crystal; space group; case; theory; remark; result
FeRh5Pt4; P4/mmm, no. 123; substitutional Ni on the Pt site (NiPt) (site 2 of 2), Ni doping level: 25%; r²SCAN; "not the ground state; doubtful"; "N(E) within ~0.4 eV of EF 1.263 states/eV per atom; spin polarization near EF -0.93 %; total spin magnetic moment of the cell 4.847 μB; highest spin magnetic moment among all atomic sites 3.297 μB"
Sr2Ru2As2N; C2/m, no. 12; -; TM; -; N(E) within ~0.4 eV of EF 0.503 states/eV per atom
SrLaCu2As2; P-3m1; Sc substituting for Sr, 1 in 4; r²SCAN+SOC; -; N(E) within ~0.4 eV of EF 0.424 states/eV per atom
PtAu; P63/mmc; neutral Au-on-Pt antisite, 48-atom cell; HSE06; -; N(E) within ~0.4 eV of EF 0.414 states/eV per atom
MnB; Cmcm; C substituting for B, 25% C; OFR2; -; "N(E) within ~0.4 eV of EF 0.485 states/eV per atom; spin polarization near EF 0.12 %; total spin magnetic moment of the cell 6.831 μB; highest spin magnetic moment among all atomic sites 1.844 μB"
Mg4Pd5Bi4; R3m, no. 160; substitutional In on the Mg site (InMg) (13-fold site), In doping level: 6.25%; r²SCAN+SOC; -; N(E) within ~0.4 eV of EF 0.345 states/eV per atom
Nb2WCo9; P4/mmm, no. 123; -; HSE06; -; N(E) within ~0.4 eV of EF 0.496 states/eV per atom
YbCuSb; Cmc2_1, no. 36; substitutional Sn on the Sb site (SnSb), substituted fraction x = 1/8; GGA-PBEsol; doubtful; N(E) within ~0.4 eV of EF 4.782 states/eV per atom
Mg6RhAg; I4/mmm; neutral Rh-on-Mg antisite (13-fold site), 72-atom cell; TM; -; N(E) within ~0.4 eV of EF 0.380 states/eV per atom
Ti3TaWC5; R3m; neutral Ta vacancy, 40-atom cell; HSE06; -; N(E) within ~0.4 eV of EF 0.185 states/eV per atom
TaNb5C3; R3; -; GGA-PBEsol; -; N(E) within ~0.4 eV of EF 0.477 states/eV per atom
Ta4B3Sn; P6_3/mmc, no. 194; neutral vacant B site (VB) (site 1 of 2), calculated in a cell of 48 atoms; r²SCAN; -; N(E) within ~0.4 eV of EF 0.297 states/eV per atom
Nb5WCN5; Cm, no. 8; neutral vacant N site (VN) (site 4 of 5), calculated in a cell of 36 atoms; r²SCAN+D3(BJ); -; N(E) within ~0.4 eV of EF 0.259 states/eV per atom
LaIr4Se8; R-3m, no. 166; substitutional Cl on the Se site (ClSe) (site 1 of 2), substituted fraction x = 1/16; r²SCAN; -; N(E) within ~0.4 eV of EF 0.268 states/eV per atom
Sc8Si3Te4Se; R-3m; neutral Sc vacancy (next to 1 Se, 2 Si and 3 Te), 32-atom cell; r²SCAN+SOC; -; N(E) within ~0.4 eV of EF 0.258 states/eV per atom
HfCoGe; P4/nmm, no. 129; substitutional Ga on the Ge site (GaGe), substituted fraction x = 1/8; LDA; -; N(E) within ~0.4 eV of EF 0.744 states/eV per atom